Compound, Space group, System, measured, Theory, Result
trigonal Cl6InNa3, -, "S_Cl, 1 in every 24 substituted", -, GGA-PBEsol, substitution energy 2.98 eV
CuInS2, R3m, "(11-20) surface, 3.9 Å film", CuInS2 (I-42d): ionisation energy = 5.05 eV, HSE, ionization potential 6.10 eV
Cu2InS2Se, "Cc, No. 9", "Te_Se, 1 in every 6 substituted", -, GGA-PBEsol, density of states within about 0.4 eV of the Fermi level 0.446 states/eV per atom
InSSb3Te5, "Cm, No. 8", "two-dimensional (2D) nanosheet, 1-layer-thick film", -, HSE06+D3, calculated smallest direct gap 1.162 eV
SnTi2Zn, "I4/mmm, No. 139", "(100) face, 8.0-Å-thick slab", -, HSE, density of states within about 0.2 eV of the Fermi level 0.585 states/eV per atom
Ba2CaS3SeSr, "Pm, No. 6", -, -, GGA-PBEsol, longitudinal speed of sound in a polycrystal 4.579 km/s; transverse speed of sound in a polycrystal 2.632 km/s; elastic Debye temperature 284.1 K
Ag5Zr, "C2/m, No. 12", -, -, MACE-MPA-0 (machine-learned potential), formation energy 0.01 eV/atom
double perovskite GeLa2MgO6, -, "C_O, C doping level: 8.33%", -, HSE, calculated widest gap near the Fermi level 1.710 eV; calculated gap between filled and empty levels 1.710 eV; net spin moment of the cell 2 μB; largest spin moment on one atom 1.038 μB